BSE on r2SCAN gives zinc-blende beryllium sulphide [F-43m] a S K-edge linear dichroism of 0.00 Mb and a BSE core-exciton binding energy of the first S K-edge peak of -2.2 eV.

BSE on r2SCAN gives S (sulphur) [R-3] a S K-edge linear dichroism of 0.43 Mb and a BSE core-exciton binding energy of the first S K-edge peak of 1.9 eV.

BSE on r2SCAN gives SF4 (sulphur tetrafluoride) [P-42_1m] a S K-edge linear dichroism of 0.99 Mb and a BSE core-exciton binding energy of the first S K-edge peak of 7.8 eV.

BSE on r2SCAN predicts that SO2 [Aea2] has a S K-edge linear dichroism of 0.87 Mb and a BSE core-exciton binding energy of the first S K-edge peak of 5.8 eV.

BSE on r2SCAN predicts that (SF3)(BF4) (trifluorosulfonium tetrafluoroborate) [Cmc2_1] has a S K-edge linear dichroism of 2.14 Mb and a BSE core-exciton binding energy of the first S K-edge peak of 7.7 eV.

BSE on r2SCAN predicts that SiS2F12 [R-3m] has a S K-edge linear dichroism of 2.21 Mb and a BSE core-exciton binding energy of the first S K-edge peak of 7.5 eV.

BSE on r2SCAN predicts that 2H-MoS2 [P63/mmc] has a S K-edge linear dichroism of 0.38 Mb and a BSE core-exciton binding energy of the first S K-edge peak of 0.2 eV.

BSE on r2SCAN predicts that SiSF8 [P2_1/m] has a S K-edge linear dichroism of 2.12 Mb and a BSE core-exciton binding energy of the first S K-edge peak of 7.4 eV.